Calculated properties

β-Si3N4(0001) with 6.0 NH2 and 6.0 NH per nm², surface N atom (bonded to 2 H and 2 Si; donating 2 H bonds to N; 1.4 Å below the adsorbate-free surface's top heavy atom) beside the adsorbed product of the step N-WF5* + NH3 → N-WF4(NH2)* + HF (earlier: WF6 binds at N-H and loses F as HF), coverage 0.67 per nm² | r2SCAN+rVV10 (remark: the product may have lower forms) | N-H bond distance 1.04 Å | length of the shortest nitrogen–silicon bond 1.81 Å | longest N–Si bond 1.83 Å | shortest H···N distance as hydrogen-bond donor 1.85 Å